Computed values

We ran DFT-r2SCAN on Ca4Au3In in Pmmm and found that its electric field gradient V_zz at In is 5.52 ×10²¹ V/m², its indium electric field gradient (EFG) asymmetry parameter is 0.18, its modulus of the indium nuclear quadrupole coupling e²Qq/h is 103 MHz and its max. NQR freq. (In) is 17.1 MHz.
When LuAP in Pnma is calculated with DFT-r2SCAN, the electric field gradient V_zz at Lu is -16.6 ×10²¹ V/m², the lutetium electric field gradient (EFG) asymmetry parameter is 0.08, the modulus of the lutetium nuclear quadrupole coupling e²Qq/h is 1399 MHz, the max. NQR freq. (Lu) is 300 MHz, the electric field gradient V_zz at Al is 0.47 ×10²¹ V/m² and the aluminum electric field gradient (EFG) asymmetry parameter is 0.47.
We ran r2SCAN+rVV10 on TlLaP2Se6 in P21/c and found that its electric field gradient V_zz at Tl is 6.25 ×10²¹ V/m², its thallium electric field gradient (EFG) asymmetry parameter is 0.40, its electric field gradient V_zz at La is 3.01 ×10²¹ V/m², its lanthanum electric field gradient (EFG) asymmetry parameter is 0.69, its modulus of the lanthanum nuclear quadrupole coupling e²Qq/h is 15.0 MHz and its max. NQR freq. (La) is 3.06 MHz.
We ran DFT-r2SCAN on Ga3Bi in Pm-3m and found that its electric field gradient V_zz at Ga is 0.95 ×10²¹ V/m², its gallium electric field gradient (EFG) asymmetry parameter is 0.00, its modulus of the gallium nuclear quadrupole coupling e²Qq/h is 3.93 MHz, its max. NQR freq. (Ga) is 1.97 MHz and its electric field gradient V_zz at Bi is 0.00 ×10²¹ V/m².
We ran DFT-r2SCAN on CaYGa2Al2 in P-3m1 and found that its electric field gradient V_zz at Ga is 4.15 ×10²¹ V/m², its gallium electric field gradient (EFG) asymmetry parameter is 0.00, its modulus of the gallium nuclear quadrupole coupling e²Qq/h is 17.2 MHz, its max. NQR freq. (Ga) is 8.59 MHz, its electric field gradient V_zz at Al is 1.25 ×10²¹ V/m² and its aluminum electric field gradient (EFG) asymmetry parameter is 0.00.
When RbLiGa2Br8 in R-3 is calculated with r2SCAN+rVV10, the electric field gradient V_zz at Rb is 0.164 ×10²¹ V/m², the rubidium electric field gradient (EFG) asymmetry parameter is 0.00, the modulus of the rubidium nuclear quadrupole coupling e²Qq/h is 0.531 MHz, the max. NQR freq. (Rb) is 0.265 MHz, the electric field gradient V_zz at Li is -0.009 ×10²¹ V/m² and the lithium electric field gradient (EFG) asymmetry parameter is 0.00.
We ran r2SCAN+rVV10 on In3Sb in Pmmm and found that its electric field gradient V_zz at Sb is 15.3 ×10²¹ V/m², its antimony electric field gradient (EFG) asymmetry parameter is 0.19, its modulus of the antimony nuclear quadrupole coupling e²Qq/h is 201 MHz and its max. NQR freq. (Sb) is 59.8 MHz.
We ran DFT-r2SCAN on HfIn in P4/mmm and found that its electric field gradient V_zz at Hf is 15.8 ×10²¹ V/m², its hafnium electric field gradient (EFG) asymmetry parameter is 0.00, its modulus of the hafnium nuclear quadrupole coupling e²Qq/h is 1286 MHz, its max. NQR freq. (Hf) is 276 MHz, its electric field gradient V_zz at In is -14.0 ×10²¹ V/m² and its indium electric field gradient (EFG) asymmetry parameter is 0.00.
When Sr2B5O9(OH) in P21/c is calculated with DFT-r2SCAN, the electric field gradient V_zz at H is 4.46 ×10²¹ V/m², the hydrogen electric field gradient (EFG) asymmetry parameter is 0.05, the modulus of the hydrogen nuclear quadrupole coupling e²Qq/h is 0.308 MHz and the max. NQR freq. (H) is 0.235 MHz.
When InTiSbO6 in P-31c is calculated with DFT-r2SCAN, the electric field gradient V_zz at In is 0.118 ×10²¹ V/m², the indium electric field gradient (EFG) asymmetry parameter is 0.00, the modulus of the indium nuclear quadrupole coupling e²Qq/h is 2.21 MHz, the max. NQR freq. (In) is 0.368 MHz, the electric field gradient V_zz at Ti is 2.19 ×10²¹ V/m² and the titanium electric field gradient (EFG) asymmetry parameter is 0.00.
When Sc5Cu2Te in I4/mcm is calculated with DFT-r2SCAN, the electric field gradient V_zz at Cu is 4.14 ×10²¹ V/m², the copper electric field gradient (EFG) asymmetry parameter is 0.37, the modulus of the copper nuclear quadrupole coupling e²Qq/h is 22.0 MHz, the max. NQR freq. (Cu) is 11.3 MHz, the electric field gradient V_zz at Te is -3.38 ×10²¹ V/m² and the tellurium electric field gradient (EFG) asymmetry parameter is 0.00.
We ran DFT-r2SCAN on CuGeAs2 in I-42d and found that its electric field gradient V_zz at Cu is 0.62 ×10²¹ V/m², its copper electric field gradient (EFG) asymmetry parameter is 0.00, its modulus of the copper nuclear quadrupole coupling e²Qq/h is 3.28 MHz, its max. NQR freq. (Cu) is 1.64 MHz, its electric field gradient V_zz at Ge is 0.30 ×10²¹ V/m² and its germanium electric field gradient (EFG) asymmetry parameter is 0.00.
We ran r2SCAN+U on NaNi(SO4)F in C2/c and found that its electric field gradient V_zz at F is 10.3 ×10²¹ V/m² and its fluorine electric field gradient (EFG) asymmetry parameter is 0.45.
We ran DFT-r2SCAN on Y3ThRu4 in R-3m and found that its electric field gradient V_zz at Th is 18.4 ×10²¹ V/m², its thorium electric field gradient (EFG) asymmetry parameter is 0.00, its modulus of the thorium nuclear quadrupole coupling e²Qq/h is 1386 MHz and its max. NQR freq. (Th) is 416 MHz.
When YPtZn in Cmcm is calculated with DFT-r2SCAN, the electric field gradient V_zz at Y is 3.96 ×10²¹ V/m², the yttrium electric field gradient (EFG) asymmetry parameter is 0.40, the electric field gradient V_zz at Zn is 7.27 ×10²¹ V/m², the zinc electric field gradient (EFG) asymmetry parameter is 0.47, the modulus of the zinc nuclear quadrupole coupling e²Qq/h is 21.5 MHz and the max. NQR freq. (Zn) is 6.19 MHz.
When InCrF4 in C2/c is calculated with r2SCAN+U, the electric field gradient V_zz at In is -5.27 ×10²¹ V/m², the indium electric field gradient (EFG) asymmetry parameter is 0.26, the modulus of the indium nuclear quadrupole coupling e²Qq/h is 98.4 MHz, the max. NQR freq. (In) is 16.3 MHz, the electric field gradient V_zz at Cr is -4.28 ×10²¹ V/m² and the chromium electric field gradient (EFG) asymmetry parameter is 0.04.
We ran DFT-r2SCAN on CaNi5Sn3 in Cmcm and found that its electric field gradient V_zz at Ca is 1.87 ×10²¹ V/m², its calcium electric field gradient (EFG) asymmetry parameter is 0.37, its modulus of the calcium nuclear quadrupole coupling e²Qq/h is 1.85 MHz and its max. NQR freq. (Ca) is 0.390 MHz.
When YSc2In3Se6 in C2/m is calculated with r2SCAN+rVV10, the electric field gradient V_zz at Y is 1.06 ×10²¹ V/m², the yttrium electric field gradient (EFG) asymmetry parameter is 0.91, the electric field gradient V_zz at Sc is 0.27 ×10²¹ V/m², the scandium electric field gradient (EFG) asymmetry parameter is 0.69, the modulus of the scandium nuclear quadrupole coupling e²Qq/h is 1.44 MHz and the max. NQR freq. (Sc) is 0.294 MHz.
We ran r2SCAN+rVV10 on Cs2BaZnBi2 in Pmc21 and found that its electric field gradient V_zz at Ba is 11.4 ×10²¹ V/m², its barium electric field gradient (EFG) asymmetry parameter is 0.19, its modulus of the barium nuclear quadrupole coupling e²Qq/h is 64.9 MHz, its max. NQR freq. (Ba) is 32.7 MHz, its electric field gradient V_zz at Zn is 9.75 ×10²¹ V/m² and its zinc electric field gradient (EFG) asymmetry parameter is 0.11.
We ran r2SCAN+rVV10 on BaV2O2F8 in P-1 and found that its electric field gradient V_zz at Ba is 3.81 ×10²¹ V/m², its barium electric field gradient (EFG) asymmetry parameter is 0.89, its modulus of the barium nuclear quadrupole coupling e²Qq/h is 21.7 MHz, its max. NQR freq. (Ba) is 12.2 MHz, its electric field gradient V_zz at V is -1.19 ×10²¹ V/m² and its vanadium electric field gradient (EFG) asymmetry parameter is 0.84.
When CoNiPt2 in P4/mmm is calculated with DFT-r2SCAN, the electric field gradient V_zz at Co is -4.48 ×10²¹ V/m², the cobalt electric field gradient (EFG) asymmetry parameter is 0.00, the modulus of the cobalt nuclear quadrupole coupling e²Qq/h is 45.5 MHz, the max. NQR freq. (Co) is 9.76 MHz, the electric field gradient V_zz at Ni is 1.96 ×10²¹ V/m² and the nickel electric field gradient (EFG) asymmetry parameter is 0.00.
When La2NCl in R-3m is calculated with DFT-r2SCAN, the electric field gradient V_zz at La is 1.02 ×10²¹ V/m², the lanthanum electric field gradient (EFG) asymmetry parameter is 0.00, the modulus of the lanthanum nuclear quadrupole coupling e²Qq/h is 5.08 MHz, the max. NQR freq. (La) is 1.09 MHz, the electric field gradient V_zz at N is 0.26 ×10²¹ V/m² and the nitrogen electric field gradient (EFG) asymmetry parameter is 0.00.
When TiTa3Nb2 in Cmmm is calculated with DFT-r2SCAN, the electric field gradient V_zz at Ti is -0.93 ×10²¹ V/m², the titanium electric field gradient (EFG) asymmetry parameter is 0.12, the modulus of the titanium nuclear quadrupole coupling e²Qq/h is 5.58 MHz, the max. NQR freq. (Ti) is 1.19 MHz, the electric field gradient V_zz at Nb is -1.93 ×10²¹ V/m² and the niobium electric field gradient (EFG) asymmetry parameter is 0.38.
We ran DFT-r2SCAN on Sc6WSb2 in P-62m and found that its electric field gradient V_zz at W is 25.9 ×10²¹ V/m², its tungsten electric field gradient (EFG) asymmetry parameter is 0.00, its electric field gradient V_zz at Sb is 0.95 ×10²¹ V/m², its antimony electric field gradient (EFG) asymmetry parameter is 0.00, its modulus of the antimony nuclear quadrupole coupling e²Qq/h is 12.5 MHz and its max. NQR freq. (Sb) is 3.75 MHz.